| formula | symmetry | case | method | remark | result |
|---|---|---|---|---|---|
| rhombohedral bismuth telluride | R-3m, rhombohedral | point defect Ca_Bi | DD-RSH-CAM + a hydrogenic model with r²SCAN's band mass | spin-orbit coupling matters here, and is left out; this method missed its lab check | transition level above valence band (0/-1) 0.00 eV; transition level below conduction band (0/-1) 0.70 eV |
| monoclinic hafnium oxide | P21/c, monoclinic | Ba_Hf–S_O center, most favourable atomic arrangement for each defect charge | HSE06 hybrid DFT | its two charges lie on unlike sites or axes; not checked against measurements | transition level above valence band (0/-2) 2.77 eV; pressure coefficient of the transition level's height above the valence band (0/-2) 9 meV/GPa; pressure coefficient of the transition level's depth below the conduction band (0/-2) -8 meV/GPa |
| gas-phase reaction GeCl3NH2 + NH3 → GeCl2(NH2)2 + HCl | - | - | PBE0-D3(BJ)//ωB97X-D3(BJ) | the same calculation in ωB97M-V missed its lab check on activation energies; the saddle lies below the separated products | activation enthalpy at 298 K (from separated reactants, singlet path) 23.1 kJ/mol |
| adsorbate-free Cu (111) facet | - | C atom (bonded to H, 2 C and In; one of 3 alike) of intact adsorbed InCp, θ = 1.14 nm⁻² | RPBE ΔSCF on r²SCAN+rVV10 geometries | not checked against measurements; a charge-transfer final state, so the main line may lie higher | core-level C 1s binding-energy shift (relative to C bonded to H, 2 C and In in gaseous InCp, after adding the adsorbate-free surface's work function) -0.65 eV |